## hydroxylated α-Al₂O₃(0001), with 5.1 terminal OH and 5.1 bridging OH per nm², reaction O-H* + MgCp2 → O-Mg(C5H5)* + CpH (first ligand exchange), calculated in a cell of 1.37 square nanometers
transition-state theory on r2SCAN+rVV10 results
remark: this method missed its lab check on barriers; other bonds change too
log10 of the rate constant of crossing the barrier in s⁻¹ (from the adsorbed state, 100 °C): 5.5
log10 of the rate constant of crossing the barrier in s⁻¹ (from the adsorbed state, 200 °C): 7.0
log10 of the rate constant of crossing the barrier in s⁻¹ (from the adsorbed state, 300 °C): 7.9
log10 of the rate constant of crossing the barrier in s⁻¹ (from the adsorbed state, 400 °C): 8.6

## NH₂/NH-terminated β-Si₃N₄(0001) (6.0 and 6.0 nm⁻², respectively), reaction N-H* + SiMe2(OMe)2 → N-SiMe2(OMe)* + MeOH (first ligand exchange), calculated in a cell of 1.50 square nanometers
HSE06-D3(BJ)//r2SCAN+rVV10 results
remark: not checked against measurements
adsorption energy before reaction (negative if bound): -0.62 eV
reaction energy (from the separated reactants to the separated products): -0.05 eV
reaction energy (from the separated reactants to the adsorbed products, before desorption): -0.47 eV
desorption energy of the gaseous product: 0.41 eV

## hydroxylated α-cristobalite SiO₂(101) (single silanols, 4.9 OH/nm²), band of the Mo-Cl stretch of Cl bonded to Mo (mixed with the skeletal bend at Mo bonded to Cl and three O; one mode per cell) at the reacting site after the step O-SiMe3* + MoO2Cl2 → O-MoO2Cl* + SiMe3Cl (earlier: SiMe3(NMe2) binds at O-H and loses NMe2 as HNMe2), cell covering 1.6 square nanometres
GGA-PBEsol results
remark: not checked against measurements; the product may have lower forms; less sure, as it couples to atoms that were held
infrared intensity (per cell, field normal to the surface): 29 km/mol

## amorphous oxide with a metal composition of In:Ga:Zn = 1:3:6, H on metal at an O vacancy holding two H (charge 0)
LAK on r2SCAN geometries results
remark: such values missed their lab check, which had only other elements; a learned potential made the glass; some sites include a lasting rearrangement of the glass
size of the quadrupole coupling C_Q of ²H (mean over 16 sites): 0.064 MHz
size of the quadrupole coupling C_Q of ²H (lowest of 16 sites): 0.033 MHz
size of the quadrupole coupling C_Q of ²H (highest of 16 sites): 0.088 MHz
scatter (1σ) of the size of the quadrupole coupling C_Q of ²H (over 16 sites): 0.017 MHz
size of the quadrupole coupling C_Q of ²H (mean over the 3 sites where it's bonded to 1 Ga and 1 Zn): 0.073 MHz
size of the quadrupole coupling C_Q of ²H (mean over the 3 sites where it's bonded to 1 In and 1 Zn): 0.044 MHz

## reaction H2* → 2 H* on Si-terminated IrSi(011) (axes b < a < c) precovered with 12.7 H per nm², 1.57 nm² of surface per periodic cell
rev-vdW-DF2 results
remark: DFT didn't follow the whole path
H-H distance in the transition state (breaking bond): 0.77 Å
magnitude of the transition state's imaginary frequency (rigid slab): 271 cm-1
net Bader charge on the adsorbate in the transition state: 0.02 e
zero-point correction to the forward barrier: 0.02 eV

## clean C54 TiSi₂(001) surface, surface Ti atom (bonded to 8 Si, and to O of the adsorbate; 0.1 Å above the adsorbate-free surface's top heavy atom) beside reacted SiMe3(OMe) (split into C3H9Si (on Si and Ti) and CH3O (on Ti)), coverage 0.64 × 10¹⁴ cm⁻²
RPBE ΔSCF on r2SCAN+rVV10 geometries results
remark: its lab check passed, but had no case like this; the thin slab distorts; the surface is metastable, as it has a lower form; other products may be lower
core-level Ti 2p3/2 binding-energy shift (relative to the substrate's own line): 0.97 eV

## gallium(III) nitride, (Hᵢ–In_Ga) defect complex, net charge -1 e
r2SCAN meta-GGA results
Bader charge of N (mean over 3 atoms 2.1 Å from the defect's centre): -1.61 e
Bader charge of Ga (mean over 2 atoms 2.3 Å from the defect's centre): 1.63 e
Bader charge of Ga (mean over 2 atoms 2.8 Å from the defect's centre): 1.61 e
Bader charge of N (mean over 3 atoms 3.0 Å from the defect's centre): -1.60 e
Bader charge of N (one atom 3.1 Å from the defect's centre): -1.60 e
Bader charge of Ga (mean over 2 atoms 3.4 Å from the defect's centre): 1.62 e

## the reaction CuCl* → Cu* + Cl* on Al/Cu-terminated θ-CuAl2(101)
r2SCAN+rVV10//rev-vdW-DF2 results
remark: this method puts whole depositions too far uphill
reaction energy (each species adsorbed separately): -0.19 eV

## amorphous In-Ga-Zn oxide (In:Ga:Zn = 3:2:1), O atom (neighbours Ga at 1.81 Å (which has 4 O), Zn at 2.00 Å (4 O), In at 2.08 Å (5 O); 2.46 Å from the defect) at an O vacancy (charge +2; the missing O was bonded to 1 In, 1 Ga and 1 Zn; nearest metals In at 2.2 Å, Ga at 2.5 Å, Zn at 2.7 Å, Zn at 2.7 Å and In at 3.5 Å)
r2SCAN ΔSCF results
remark: not checked against measurements; a learned potential made the glass; without the cell's charged background, about 0.2 eV higher per unit of positive charge
core-level O 1s binding-energy shift (relative to its element's mean in the defect-free film): 0.42 eV

## aqueous conversion of [Fe(C6H5O2)(H2O)4]⁺ (octahedral, quintet, ligand bound by 1 phenolic O and 1 phenolic OH, protonated at coordinated phenolic O) to [Fe(C6H5O2)(H2O)3]⁺ (trigonal bipyramidal, quintet, ligand bound by 1 phenolic O and 1 phenolic OH, protonated at coordinated phenolic O), balanced by liquid water; ligand, in any protonation state: catecholate
PBE0-D3(BJ)/SMD//B3LYP-D4 with no outer waters results
remark: not checked against measurements
standard Gibbs energy change at 25 °C: 9.0 kJ/mol

## ZnSe (F-43m) at a substitutional As doping level of 6.9×10²⁰ cm⁻³ (Se-site dopant fraction x = 3.12%), periodically doped with neutral impurities, r2SCAN cell parameters from before doping, excluding SOC
LAK on r2SCAN geometries results
remark: the same calculation in HSE06 missed its lab check
calculated change in the band gap on doping (between the host-like band edges): -0.128 eV

## In-Ga-O in the amorphous phase (In:Ga at. ratio 1:5), In atom (bonded to 5 O at 2.08 to 2.16 Å), quenched, defect-free, sample ID 6
HSE06 on r2SCAN geometries results
remark: such values missed their lab check, which had only other elements; a learned potential made the glass
quadrupole coupling C_Q of ¹¹⁵In: 307 MHz

## Si0.5Ge0.5(100)-(2×1), with one H on each dimer atom, N atom (in C4H12NSi; bonded to 2 C and Si) of the adsorbed product of the step Si-H* + SiH2(NEt2)2 → Si-SiH2(NEt2)* + HNEt2, coverage 0.82 per nm²
r2SCAN+rVV10 results
remark: one random arrangement of the alloy; the product may have lower forms
bond length N-C: 1.46 Å
bond length N-Si: 1.71 Å
height above the adsorbate-free surface's top heavy atom: 3.1 Å

## gaseous SiPh(OMe)2, name: dimethoxo(phenyl)silicon
binary-encounter-Bethe (BEB) theory on G0W0 levels//ωB97X-D3(BJ) results
remark: not checked against measurements
total electron-impact ionization cross section at 8 eV: 0.0726 Å²
total electron-impact ionization cross section at 10 eV: 0.631 Å²
total electron-impact ionization cross section at 12 eV: 1.75 Å²
total electron-impact ionization cross section at 15 eV: 4.54 Å²
total electron-impact ionization cross section at 20 eV: 10.2 Å²
total electron-impact ionization cross section at 30 eV: 18.6 Å²

## polar orthorhombic hafnia (Pca2₁), (Sc_Hf–Mg_Hf) defect complex, lowest-energy configuration for each charge state
r2SCAN meta-GGA results
remark: not checked against measurements
lowest principal value of the elastic dipole (positive if it expands the crystal) (charge -1, Fermi level at the valence band top): -5.8 eV
middle principal value of the elastic dipole (positive if it expands the crystal) (charge -1, Fermi level at the valence band top): 6.1 eV
highest principal value of the elastic dipole (positive if it expands the crystal) (charge -1, Fermi level at the valence band top): 10.3 eV

## W(110) whose terrace holds 5.3 Cl atoms per nm², etch step *WOCl2 + *Cl → WOCl3(g) (the W is an adatom, and takes Cl from the terrace), simulation cell with a 1.13 nm² cross-section parallel to the surface
r2SCAN+rVV10 results
remark: the saddle may be that of another motion
zero-point correction to the activation barrier: 0.00 eV